Computed values

Task: estimate the HSE06 ΔSCF on r2SCAN geometries result for the hydrogen interstitial (H_i) in zinc-blende aluminum arsenide [F-43m, No. 216] (charge -1, atom: As with 4 Al at 2.41 to 2.44 Å, 2.8 Å from the defect) (remark: such values missed their lab check).
Answer: As 3d core-electron binding energy shift (ΔCEBE) relative to the pristine lattice -0.59 eV

Task: estimate the r2SCAN+rVV10 result for MoO2Cl2 adsorbed on a full inhibitor layer of butanethiol (bound by BuSH → C4H9S* + ½ H2; 5.7 per nm²) on clean ruthenium (0001) surface (lateral cell area: 1.57 nm²) (remark: not checked against measurements; it binds more strongly between the inhibitors).
Answer: adsorption energy of the intact molecule, negative when bound -0.64 eV

Task: estimate the rev-vdW-DF2 result for MoO(C2H4)Cl2 adsorbed on Mo(110).
Answer: net adsorbate charge (Bader partitioning of the electron density) -2.28 e, work function change upon adsorption at one adsorbate per 1.12 nm² -0.60 eV and wavenumber of the stiffest harmonic adsorbate mode 3005 1/cm

Q: What does DFT-r2SCAN give for wurtzite-structure GaN with 33.3% of its cation sites occupied by Lu (no applied stress, one SQS realization with cell contents Ga32Lu16N48, uniformly poled (one domain)) (remark: not checked against measurements)?
A: The e33 is 1.66 C/m2, the e31 is -0.55 C/m2, the e15 is -0.27 C/m2 and the clamped-film piezoelectric coefficient e31,f is -1.42 C/m2.